Crystal, Space group, Method, Result
Ba1 O6 Pt1 Se1, P312, r2SCAN+SOC, VB spin splitting 250 meV; CB spin splitting 220 meV
CsY(BH4)4, I41/a, r2SCAN+SOC, VB spin splitting 0.00 meV; valence-band spin-splitting coefficient α 0.00 eV Å; CB spin splitting 0.00 meV; conduction band spin splitting parameter αc 0.00 eV Å
Ba3CaBi2O9, P-3m1, r2SCAN+SOC, VB spin splitting 0.00 meV; valence-band spin-splitting coefficient α 0.00 eV Å; CB spin splitting 0.00 meV; conduction band spin splitting parameter αc 0.00 eV Å
Rb2SnBr2Cl2, I4/mmm, r2SCAN+SOC, VB spin splitting 0.00 meV; valence-band spin-splitting coefficient α 0.00 eV Å; CB spin splitting 0.00 meV; conduction band spin splitting parameter αc 0.00 eV Å
Cs1 Ge1 Rb1 S2 Se1, C2/m, r2SCAN+SOC, VB spin splitting 0.00 meV; valence-band spin-splitting coefficient α 0.00 eV Å; CB spin splitting 0.00 meV; conduction band spin splitting parameter αc 0.00 eV Å
F2 Li1 Nb1 O2, P2_1/c, r2SCAN+SOC, VB spin splitting 0.00 meV; valence-band spin-splitting coefficient α 0.00 eV Å; CB spin splitting 0.00 meV; conduction band spin splitting parameter αc 0.00 eV Å
Pd3 S1 Se2, P4_2/mbc, r2SCAN+SOC, VB spin splitting 0.00 meV; valence-band spin-splitting coefficient α 0.00 eV Å; CB spin splitting 0.00 meV; conduction band spin splitting parameter αc 0.00 eV Å
La5 Li1 N10 O1 Si4, P1, r2SCAN+SOC, VB spin splitting 6 meV; CB spin splitting 2 meV
Al2SbTe4, P4/nnc, r2SCAN+SOC, VB spin splitting 0.00 meV; valence-band spin-splitting coefficient α 0.00 eV Å; CB spin splitting 0.00 meV; conduction band spin splitting parameter αc 0.00 eV Å
BaB4O7, Pmn21, r2SCAN+SOC, VB spin splitting 12 meV; CB spin splitting 8 meV; conduction band spin splitting parameter αc 0.08 eV Å
YCl3·6H2O, P2/c, r2SCAN+SOC, VB spin splitting 0.00 meV; valence-band spin-splitting coefficient α 0.00 eV Å; CB spin splitting 0.00 meV; conduction band spin splitting parameter αc 0.00 eV Å
C9H11AlN2, C2/m, r2SCAN+SOC, VB spin splitting 0.00 meV; valence-band spin-splitting coefficient α 0.00 eV Å; CB spin splitting 0.00 meV; conduction band spin splitting parameter αc 0.00 eV Å
C2 K2 Pd1, P-3m1, r2SCAN+SOC, VB spin splitting 0.00 meV; valence-band spin-splitting coefficient α 0.00 eV Å; CB spin splitting 0.00 meV; conduction band spin splitting parameter αc 0.00 eV Å
C4H12BrN, P4/nmm, r2SCAN+SOC, VB spin splitting 0.00 meV; valence-band spin-splitting coefficient α 0.00 eV Å; CB spin splitting 0.00 meV; conduction band spin splitting parameter αc 0.00 eV Å
Cs2 O13 Ti6, C2/m, r2SCAN+SOC, VB spin splitting 0.00 meV; valence-band spin-splitting coefficient α 0.00 eV Å; CB spin splitting 0.00 meV; conduction band spin splitting parameter αc 0.00 eV Å
Rb2AgLuI6, Fm-3m, r2SCAN+SOC, VB spin splitting 0.00 meV; valence-band spin-splitting coefficient α 0.00 eV Å; CB spin splitting 0.00 meV; conduction band spin splitting parameter αc 0.00 eV Å
BeS (beryllium sulphide), R3m, r2SCAN+SOC, VB spin splitting 0.00 meV; CB spin splitting 0.00 meV
Mg1 P2 Rb2 Zn1, Ibam, r2SCAN+SOC, VB spin splitting 0.00 meV; valence-band spin-splitting coefficient α 0.00 eV Å; CB spin splitting 0.00 meV; conduction band spin splitting parameter αc 0.00 eV Å
Cs2SrPbBr6, P4/mmm, r2SCAN+SOC, VB spin splitting 0.00 meV; valence-band spin-splitting coefficient α 0.00 eV Å; CB spin splitting 0.00 meV; conduction band spin splitting parameter αc 0.00 eV Å
K4ZrO4, P-1, r2SCAN+SOC, VB spin splitting 0.00 meV; valence-band spin-splitting coefficient α 0.00 eV Å; CB spin splitting 0.00 meV; conduction band spin splitting parameter αc 0.00 eV Å
Cd1 Se5 Zn4, R3m, r2SCAN+SOC, VB spin splitting 0.00 meV; CB spin splitting 0.00 meV
Sr2AcGaO5, I4/mcm, r2SCAN+SOC, VB spin splitting 0.00 meV; valence-band spin-splitting coefficient α 0.00 eV Å; CB spin splitting 0.00 meV; conduction band spin splitting parameter αc 0.00 eV Å
Cl1 Cs2 I3 Sn1, Immm, r2SCAN+SOC, VB spin splitting 0.00 meV; valence-band spin-splitting coefficient α 0.00 eV Å; CB spin splitting 0.00 meV; conduction band spin splitting parameter αc 0.00 eV Å
Cs2NaAlH6, R-3m, r2SCAN+SOC, VB spin splitting 0.00 meV; valence-band spin-splitting coefficient α 0.00 eV Å; CB spin splitting 0.00 meV; conduction band spin splitting parameter αc 0.00 eV Å